According to GGA-PBEsol, a (100) slab of ScCo4Sb2 (scandium cobalt antimonide) (No. 136) (10.9 Å slab) has a magnetic moment of 0.7 μB per atom. According to GGA-PBEsol, a (001) slab of Mo-Co compound MoCo8 (No. 139) (3.5 Å slab) has a magnetic moment of 1.3 μB per atom. At the GGA-PBEsol level, L21 TaCo2Al(110) surface (4.2 Å slab) shows a magnetic moment of 0.0 μB per atom. According to DFT-LDA, a (11-20) slab of SrIrCoO6 (strontium iridium cobalt oxide) (No. 149) (7.6 Å slab) (remark: doubtful) has a magnetic moment of 0.1 μB per atom. According to r²SCAN+rVV10, a (110) slab of Fe-Ni-Zn compound FeNiZn2 (No. 123) (3.7 Å slab) has a magnetic moment of 0.6 μB per atom. According to HISS, the Mn-Co-Pd-Ni compound Mn4CoPd2Ni (No. 139) has a magnetic moment of 2.4 μB per atom. At the PBEsol+SOC level, CeRuAsO(101) surface (No. 129) (3.6 Å slab) shows a magnetic moment of 0.0 μB per atom. According to r²SCAN, a (110) slab of SrCuMnSe3 (strontium copper manganese selenide) (No. 63) (3.7 Å slab) has a magnetic moment of 0.7 μB per atom.